compound & space group & method & μ$_{eff}$ (free f ion, 300 K) [μB] \\
\hline
neptunium niobium oxide NpNbO$_{4}$ & C2/c & the free ion's multiplets & 2.9 \\